First-principles data

crystal	symmetry	case	functional	remark	result
a-In-Ga-O (cation ratio In:Ga = 1:1)	-	O atom (bonded to 2 In and 1 Ga; to 3 In and 1 Ga without the defect; 3.33 Å from the defect) at interstitial H (charge -1; as a hydroxyl; nearest metals In at 2.4 Å, Ga at 2.6 Å, In at 2.8 Å, Ga at 3.1 Å and Ga at 3.3 Å)	LAK on r²SCAN geometries	such values missed their lab check; a learned potential made the glass; metals trap two of the electrons, and in HSE06 such forms are almost never as stable as charge +1	electric quadrupole coupling constant C_Q of the O-17 nucleus 5.07 MHz
the reaction Al(CH3)3* → Al(CH3)2* + CH3* on Al/Ni-terminated NiAl(110) precovered with 3.0 Me-amd per nm²	-	1.64 nm² cell, Me-amd: N,N'-dimethylacetamidinate	r²SCAN+rVV10//rev-vdW-DF2	this method puts whole depositions too far uphill	ΔEr (each adsorbed species calculated separately) -0.47 eV
CH2N adsorbed on Si-terminated Mo3Si(110) precovered with 11.8 N per nm²	-	1.35 nm² cell	RPBE//rev-vdW-DF2	the same calculation in rev-vdW-DF2 missed its lab check on clean surfaces; the surface itself rearranges; the layer rearranges into a higher form than its reference, and a lower one may exist; the layer has a lower arrangement that the search missed; may include a further rebuilding of the surface	formation energy taking CH4(g), NH3(g) and H2(g) as reference states 1.46 eV; change in E_ads with respect to the pristine surface (positive = less strongly bound) -0.32 eV
MoF4 + SiCl3F abstraction channel of the gas-phase MoF5 + SiCl3 reaction	-	-	ωB97X-D3(BJ)	-	entropy of reaction at 298 K and 1 bar -7.7 J/(mol K); zero-point energy correction to the reaction enthalpy 0.2 kJ/mol
a-In-Ga-O (cation ratio In:Ga = 3:1)	-	O atom (neighbours Ga at 1.98 Å (which has 5 O), In at 2.19 Å (4 O), In at 2.26 Å (6 O), In at 2.30 Å (5 O); 2.63 Å from the defect) at an O vacancy holding one H (charge +1; as H on metal; the missing O was bonded to 3 In and 1 Ga; nearest metals In at 2.1 Å, In at 2.1 Å, Ga at 2.4 Å, In at 2.6 Å and In at 3.6 Å)	LAK on r²SCAN geometries	such values missed their lab check; a learned potential made the glass	electric quadrupole coupling constant C_Q of the O-17 nucleus -1.44 MHz; electric-field-gradient (EFG) asymmetry η 0.55
HfZrO4	Pc	Ga on Hf's site next to a vacancy of O, on the O site with 2 Hf + 1 Zr neighbours at a mean 2.11 Å, net spin 0 μB at charge +1 and 1 μB at charge 0, in a metastable form at charge +1	DD-r²SCAN	one charge is never the lowest (negative U); such barriers missed their lab check, and real ones can be far lower	height of the crossing point above the initial-state minimum in the configuration coordinate diagram, electron capture at q = +1 0.17 eV; nonradiative electron capture barrier in the Marcus approximation, charge state +1 before capture 0.05 eV
wurtzite CdSe	P63mc, no. 186	Bi-on-Se substitution (BiSe), each chemical potential set to the energy per atom of the pure element	rev-vdW-DF2 with HSE06 band edges	not checked against measurements	defect formation energy E^f for a mid-gap Fermi level 2.72 eV; thermodynamically stable charge state at EF = E_VBM + Eg/2 0.00 e
an O vacancy near the interface of ZrO2/SiO2 on Si(001)	-	4.7 Å into the amorphous ZrO2 from interface 3, the second interface of SiO2 with ZrO2, at a site bonded to 3 Zr	HSE06	one site in one model; one charge is only metastable; the glass itself may hold the carrier; the defect moves or rebonds away from this site; not converged with the cell's size; a lower structure may be missing; this method missed its lab check	ε(+2/-1) − E_VBM, Si 1.37 eV; thermodynamic transition level (+2/-1), energy below the conduction band minimum of Si -0.25 eV; (+2/-1) charge transition level above the a-ZrO2 VBM 4.59 eV; trap level (+2/-1) below EC of a-ZrO2 0.47 eV; (+2/-1) charge transition level above the a-SiO2 VBM 5.22 eV; trap level (+2/-1) below EC of a-SiO2 2.25 eV
a-Ga-Zn-O (cation ratio Ga:Zn = 5:1)	-	O atom (bonded to 2 Ga and 1 Zn; 3.23 Å from the defect) at interstitial H (charge -1; as H on metal; nearest metals Ga at 1.5 Å, Ga at 2.7 Å, Ga at 2.8 Å, Ga at 3.2 Å and Zn at 3.4 Å)	HSE06 on r²SCAN geometries	such values missed their lab check; a learned potential made the glass; usually not the lowest form at this charge	electric quadrupole coupling constant C_Q of the O-17 nucleus 6.02 MHz
alpha-quartz GeO2	P3121, no. 152	P-on-O substitution (PO), μ_P = 0 eV and μ_O = 0 eV, referenced to the elements	r²SCAN with HSE06 band edges	not checked against measurements	defect formation energy at the valence band maximum (q = +2) -0.23 eV
TiN(100) with 2 O substituted for each N at 8.4 per nm², from the bare surface	-	recoil ejection of TiO from the surface, TiO kicked as a unit along the outward surface normal, shared ligands included, bound by 3 Ti-O and 1 O-Ti bonds, Ti 0.61 Å below the topmost atom, 0.71 nm² supercell, T = 0 K, one 13.89 eV recoil trajectory	r²SCAN molecular dynamics	-	increase in potential energy at t = 8.35 fs 1.80 eV; increase in potential energy at t = 17.56 fs 3.30 eV; increase in potential energy at t = 27.3 fs 4.77 eV; increase in potential energy at t = 37.92 fs 6.81 eV; increase in potential energy at t = 52.74 fs 8.53 eV; increase in potential energy at t = 68.64 fs 10.13 eV
the reaction Rh(EtCp)(chd)* → Rh(cyclo[CH2CHCHCHCHCH])(EtCp)* + H* on Rh(111) precovered with 10.2 H per nm²	-	1.57 nm² cell, chd: 1,3-cyclohexadiene	rev-vdW-DF2	this method missed its lab check on clean surfaces' barriers; any barrier to entering the layer is left out	TS energy vs. gas-phase reactant -0.58 eV